Simulation summary

Compound	Space group	Case	Method	Result
MgPd₅Ga	P4/mmm	-	r2SCAN	cell length a 4.106 Å; c-axis lattice parameter 6.557 Å
Zr2Co2Al	P4/mbm	(100) surface, 3.4 Å film	r2SCAN	vacuum work function 3.2 eV